[PBEsol] PtNiAl₂ intermetallic [P4/mmm]: electronic density of states near the Fermi level (within about 0.2 eV) = 0.384 states/eV per atom, mean Fermi velocity ⟨v_F⟩ = 7.528 10⁵ m/s, G_VRH = 46.46 GPa, VRH-averaged elastic modulus E = 128.7 GPa, ΔE relative to Fm-3m = 21.10 meV/atom, Poisson's ratio (Hill) = 0.385
[LDA] SrCuSeF [P4/nmm]: average electron effective mass = 0.22 m₀
[LDA] elemental fluorine [Cmce] (remark: doubtful): directionally averaged hole effective mass (harmonic mean) = 7.468 m₀
[LDA] SrGe₂P₂ [R-3m]: electronic density of states near the Fermi level (within about 0.2 eV) = 0.070 states/eV per atom